Computed values

[r²SCAN] TiGe₂ in contact with Si(100): interfacial energy per unit area (γ_int) = 1.01 J m⁻²
[r2SCAN+rVV10 with HSE06 band edges] Fm3̄m KI(110) on top of Pnma ScAlO₃(100): Ev(KI) - Ev(ScAlO₃) = 1.10 eV, Ec(KI) - Ec(ScAlO₃) = -0.726 eV
[r²SCAN] Nb₂YK₂CsO₈ (P3̄): net spin moment = 0.0 μB/atom
[r2SCAN+rVV10 with HSE06 band edges] I41/amd TiO2(112) on Pna21 CdP2(100): Ev(TiO₂) - Ev(CdP₂) = -3.06 eV, Ec(TiO₂) - Ec(CdP₂) = -1.59 eV
[r2SCAN+rVV10] Zn(0001) on C-ended MoC(0001) (tungsten carbide structure): ideal work of separation (W_sep) = 3.28 J m⁻², interfacial work of adhesion (bounded above by 2γ of the metal) = 1.15 J m⁻², angle of contact = 0 °, interfacial spacing d = 1.77 Å
[r2SCAN+rVV10] Im3̄m Na(111)/R3̄m CdCl₂(0001) interface: shortest film–substrate distance = 2.75 Å, interface dipole potential = -1.22 eV
[r2SCAN+rVV10] W(110) coating on Ta₂O₅(111): interfacial spacing d = 1.43 Å
[r²SCAN] ZrLa₂O₅ (Pnma): theoretical density = 5.95 g/cm³, E_hull (compound itself excluded from the hull) = 20 meV per atom, cohesive energy of the solid = 7.21 eV atom⁻¹
[r2SCAN+rVV10] P6₃/mmc Ti₂AlC(0001)/P3̄m1 MgO₂H₂(0001) interface (remark: this method failed a lab check: work of separation): separation work = 3.15 J m⁻²
[r2SCAN+rVV10] V4CN (P-3m1): E_hull (compound itself excluded from the hull) = 38 meV per atom, N(EF) = 0.57 per eV per atom
[r2SCAN+rVV10] F4̄3m AlSb(111)B/P6₃/mmc SrCuAs(0001) interface, fit 2: separation work = 1.52 J m⁻², shortest film–substrate distance = 2.53 Å, interface dipole potential = 2.17 eV
[r2SCAN+rVV10 with HSE06 band edges] Fm3̄m MgO(100) on top of F4̄3m CdSe(100), fit 3: Ev(MgO) - Ev(CdSe) = -1.63 eV, Ec(MgO) - Ec(CdSe) = 3.67 eV
[r2SCAN+rVV10 with HSE06 band edges] Fm3̄m SrF₂(110) on top of R3̄m Ba₃As₂O₈(011̄2): Ev(SrF₂) - Ev(Ba₃As₂O₈) = -2.27 eV, Ec(SrF₂) - Ec(Ba₃As₂O₈) = 0.535 eV
[r2SCAN+rVV10] Pm3̄m TaIr₃(100)/I4/mmm NbPd₃(001) interface: separation work = 7.05 J m⁻², shortest film–substrate distance = 2.73 Å, ΔΦ (TaIr₃ relative to NbPd₃) = 0.244 eV
[r2SCAN+rVV10 with HSE06 band edges] Fm3̄m CaF₂(111) on top of Pmn2₁ Ag₃PS₄(010): Ev(CaF₂) - Ev(Ag₃PS₄) = -3.99 eV, Ec(CaF₂) - Ec(Ag₃PS₄) = 3.20 eV
[r2SCAN+rVV10] Fm3̄m HoTe(100)/Pm3̄m BaZrO₃(100) interface: shortest film–substrate distance = 2.47 Å, interface dipole potential = 1.65 eV